First-principles data

crystal & system & functional & remark & result \\
\hline
a-GaZnO (Ga:Zn = 1:1) & O atom (bonded to 2 Ga and 1 Zn; 3.74 Å from the defect) at an O vacancy with one H 2.5 Å away (charge -1; as H on metal; the missing O was bonded to 1 Ga and 2 Zn; the metals nearest to the vacant site are Ga at 1.6 Å, Zn at 1.7 Å, Zn at 2.2 Å, Ga at 2.9 Å and Ga at 3.3 Å) & LAK on r2SCAN geometries & such values missed their lab check; a learned potential made the glass; metals trap two of the electrons & ¹⁷O quadrupole coupling C_Q (eQV_zz/h) 4.27 MHz \\
amorphous 1:3:2 indium-gallium-zinc oxide & O atom (bonded to 2 Ga and 1 Zn; 3.67 Å from the defect) at interstitial H (charge -1; as a hydroxyl; nearest metals Zn at 2.6 Å, Zn at 2.7 Å, Ga at 2.7 Å, In at 2.8 Å and Ga at 2.9 Å) & LAK on r2SCAN geometries & such values missed their lab check; a learned potential made the glass; metals trap two of the electrons, and in HSE06 such forms are almost never as stable as charge +1 & ¹⁷O quadrupole coupling C_Q (eQV_zz/h) 6.03 MHz \\
a-InZnO (In:Zn = 1:1) & O atom (neighbours In at 2.07 Å (which has 5 O), In at 2.21 Å (6 O), In at 2.26 Å (6 O), In at 2.51 Å (5 O); 2.67 Å from the defect) at an O vacancy (charge 0; the missing O was bonded to 4 In; nearest metals In at 1.4 Å, In at 2.0 Å, In at 2.4 Å, In at 2.5 Å and Zn at 3.3 Å) & r²SCAN & such values missed their lab check; a learned potential made the glass & ¹⁷O quadrupole coupling C_Q (eQV_zz/h) -2.71 MHz; EFG asymmetry parameter η 0.46 \\
amorphous 3:1:1 indium-gallium-zinc oxide & O atom (bonded to 3 In and 1 Zn; to 3 In without the defect; 3.28 Å from the defect) at interstitial H (charge -1; as a hydroxyl; nearest metals Ga at 2.5 Å, In at 2.7 Å, Ga at 2.7 Å, In at 2.9 Å and Ga at 3.1 Å) & HSE06 on r2SCAN geometries & such values missed their lab check; a learned potential made the glass; it may ionize in a larger cell; metals trap two of the electrons, and in HSE06 such forms are almost never as stable as charge +1; includes a lasting rearrangement of the glass & ¹⁷O quadrupole coupling C_Q (eQV_zz/h) 4.31 MHz \\
am-Ga2O3 & O atom (bonded to 3 Ga; 2.44 Å from the defect) at an O vacancy holding one H (charge -1; as H on metal; the missing O was bonded to 3 Ga; nearest metals Ga at 1.9 Å, Ga at 2.0 Å, Ga at 2.2 Å, Ga at 3.0 Å and Ga at 3.2 Å) & r²SCAN & such values missed their lab check; a learned potential made the glass; metals trap two of the electrons & ¹⁷O quadrupole coupling C_Q (eQV_zz/h) 4.40 MHz; EFG asymmetry parameter η 0.72 \\
amorphous 1:4:1 indium-gallium-zinc oxide & O atom (bonded to 1 In, 1 Ga and 1 Zn; 2.67 Å from the defect) at interstitial H (charge +1; as a hydroxyl; nearest metals Ga at 2.4 Å, Ga at 2.4 Å, Zn at 2.4 Å, Ga at 2.8 Å and Zn at 3.1 Å) & r²SCAN & such values missed their lab check; a learned potential made the glass & ¹⁷O quadrupole coupling C_Q (eQV_zz/h) 5.08 MHz; EFG asymmetry parameter η 0.17 \\
amorphous In-Ga oxide (In:Ga = 3:1) & O atom (bonded to 3 Ga; 3.98 Å from the defect) at an O vacancy (charge 0; the missing O was bonded to 2 In and 1 Ga; nearest metals In at 1.9 Å, In at 2.1 Å, Ga at 2.1 Å, In at 3.4 Å and In at 3.5 Å) & HSE06 on r2SCAN geometries & such values missed their lab check; a learned potential made the glass; it may ionize in a larger cell & ¹⁷O quadrupole coupling C_Q (eQV_zz/h) 4.98 MHz \\
amorphous 2:3:1 indium-gallium-zinc oxide & O atom (bonded to 1 In and 2 Ga; 2.80 Å from the defect) at an O vacancy with one H 2.6 Å away (charge -1; as H on metal; the missing O was bonded to 3 In; the metals nearest to the vacant site are In at 1.5 Å, In at 2.0 Å, In at 2.3 Å, Ga at 3.1 Å and Zn at 3.2 Å) & LAK on r2SCAN geometries & such values missed their lab check; a learned potential made the glass; metals trap two of the electrons, and in HSE06 such forms are almost never as stable as charge +1; the sign means little, as η is near 1 & ¹⁷O quadrupole coupling C_Q (eQV_zz/h) -4.25 MHz \\